{"compound": "Sc3Zr2Co2", "space_group": "C2/m", "system": "at 12 GPa", "method": "MACE-MPA-0 (machine-learned potential)", "cell volume per atom [Å³ per atom]": 17}
{"compound": "cubic Li3Dy", "space_group": "No. 225", "method": "rMS-RPBEl", "remark": "doubtful: the run may have ended in a false, metastable or unconverged electronic or spin state", "cell volume per atom [Å³ per atom]": 27}